Formula & Symmetry & Theory & Remark & Result \\
\hline
CaNi3Zn2 & P6/mmm, #191 & r2SCAN meta-GGA & - & CIELAB lightness 81; CIELAB a* 1; colour coordinate b* 14; chroma C* 15 \\
GdTmAg2Te4 & Cmm2 & HSE06 hybrid DFT & 4f levels left out & computed E_g^dir 1.42 eV \\
MnSiF6·6H2O & P-3, #147 & r2SCAN+U+rVV10 & - & net spin moment 0.19 μ_B/atom \\
orthorhombic perovskite BaHfS3 & - & r2SCAN meta-GGA & - & pressure derivative of the band gap -48.0 meV/GPa; computed dE_g/d ln V 2.58 eV; computed slope of the minimum direct gap vs. ln(V/V_0) 2.58 eV; bulk modulus (K) 53.8 GPa \\